crystal & space group & case & method & result \\
\hline
SnAg$_2$RaS$_4$ & No. 23 & - & SCAN & electron effective mass 0.29 electron masses \\
SnCd$_3$Se$_4$ & No. 121 & (100) slab, 9.4 Å thick film & HSE06 hybrid DFT & ionization energy 5.62 eV \\
Sc5RuPd4 & P4/mmm & (110) surface, 4.6 Å film & r2SCAN meta-GGA & mean distance to the nearest neighbour 2.639 Å; distance between the film's outermost nuclei 2.370 Å; shortest distance between two atoms 2.580 Å \\
InNb$_3$ & No. 123 & neutral Nb-on-In antisite, 32-site supercell, μ_Nb at the Nb-rich limit & r²SCAN+D3(BJ) & formation energy 0.29 eV \\